DFT results

TaMoN2 (space group Pmm2) by PET-MAD-S 1.6 (machine-learned potential) (remark: without LO-TO splitting) -> highest phonon wavenumber at q = 0 (without LO–TO splitting) 560 cm^-1